slab model of the orthorhombic Pca21 Hf$_{0.5}$Zr$_{0.5}$O$_{2}$ (010) surface (free-standing, 6 cation layers), polar c axis, alternating Hf and Zr planes, 1×2 supercell, clean surfaces | r²SCAN+rVV10 (remark: not checked against measurements) | energy of the crystal that it was cut from relative to the bulk monoclinic (P21/c) phase 38.7 meV per cation
slab model of the orthorhombic Pca21 ZrO$_{2}$ (101) surface (free-standing, 8 cation layers), polar c axis, 3 O replaced by NH per 37 Å² cell on each surface, faces labeled by the as-cut polarization | PBEsol on r²SCAN+rVV10 geometries (remark: not checked against measurements) | energy of the crystal that it was cut from relative to the bulk monoclinic (P21/c) phase 52.3 meV per cation
a free-standing (110) film of 12 cation layers cut from tetragonal (P42/nmc) HfO2, indexed on a 3.6 × 3.6 × 5.2 Å cell, bare | LDA on r²SCAN+rVV10 geometries (remark: not checked against measurements) | energy of the crystal that it was cut from relative to the bulk monoclinic (P21/c) phase 114.6 meV per cation